Calculated properties

A neutral Hf interstitial in ThHf2O6 (space group P-31m) (27-atom cell) was studied in DFT (r2SCAN), where its total magnetization of the cell equals 2 μB. Ge substituting for Ga in rhombohedral ZnGaInO4 (space group #160) (substitution level 1/4) was studied in DFT (LDA), where its unit cell dimension a equals 3.297 Å, its c lattice constant equals 25.50 Å, its mean distance between the dopant and its 5 nearest neighbours equals 1.864 Å and its change in average atomic volume equals 1.203 %.